Calculated properties

* PbGe2Si5 [Cm]: HISS calculated min. direct gap 1.081 eV
* CaMgGe [P4/nmm]: HSE06 calculated min. direct gap 0.554 eV, Hill shear modulus 38.57 GPa, Young's modulus E in the Hill approximation 91.47 GPa, C11 110.8 GPa, C12 6.93 GPa, C13 27.93 GPa
* rhombohedral MgAl2B2O7 [R32]: PBEsol calculated min. direct gap 4.721 eV
* orthorhombic Ag2SnSe2Te [Cmc21]: HISS+SOC calculated min. direct gap 0.949 eV
* monoclinic magnesium hafnium zirconium nitride Mg2HfZrN4 [P2/m], +3.6% biaxial strain in the (010) plane, other dimensions held: AM05 calculated min. direct gap 1.004 eV
* chalcopyrite ZnGeAs2 [I-42d]: GW (G₀W₀@HSE06) calculated min. direct gap 1.351 eV [measured: band gap 1.15 eV (chalcopyrite, 300 K)]
* rhombohedral rubidium lanthanum oxide RbLaO2 [R-3m]: LDA calculated min. direct gap 3.193 eV
* defect chalcopyrite zinc thiogallate [I-4]: B1WC calculated min. direct gap 3.436 eV